CCC(CH2)CO* dissociation into CH2CCC* and CO* on Ru(10-15) by rev-vdW-DF2 → d_TS(C–C) of the breaking bond 1.72 Å, abs(ν_imag) at the TS, rigid slab 329 cm^-1, net QTAIM charge on the adsorbate in the transition state -1.14 e, ZPE correction to E_a,fwd -0.06 eV
CF3CO* → CF3* + CO* on Rh(111) precovered with 6.0 O atoms/nm², surface cell area 1.01 nm² by rev-vdW-DF2 (remark: the layer rearranges into a higher form than its reference, and a lower one may exist) → d_TS(C–C) of the breaking bond 2.12 Å, abs(ν_imag) at the TS, rigid slab 339 cm^-1, net QTAIM charge on the adsorbate in the transition state -0.20 e, ZPE correction to E_a,fwd -0.07 eV